gaseous HCl, name: hydrogen chloride by B2GP-PLYP-D3(BJ)//ωB97X-D3(BJ) (remark: not checked against measurements; the ion is at best metastable) → adiabatic electron affinity EA_ad (anion fragments into a weakly bound complex) -0.60 eV, VDE of the anion (dissociated into weakly bound fragments) 2.25 eV
amorphous InGaZnO_x (In/Ga/Zn molar ratio 1/3/6), Zn atom (bonded to 5 O; 3.50 Å from the defect) at an O vacancy holding one H (charge -1; as H on metal; the missing O was bonded to 1 Ga and 2 Zn; nearest metals Ga at 1.5 Å, Zn at 1.7 Å, Zn at 1.8 Å, Zn at 2.7 Å and Ga at 3.3 Å) by r²SCAN (remark: not checked against measurements; a learned potential made the glass; metals trap two of the electrons, and in HSE06 such forms are almost never as stable as charge +1; without the cell's charged background, about 0.2 eV higher per unit of positive charge; with the core hole its sign may differ) → initial-state Zn 1s core-level shift (CLS) from the mean Zn binding energy in the defect-free film -0.25 eV, Zn 1s binding energy shift in the initial-state approximation, relative to the same atom without the defect -0.35 eV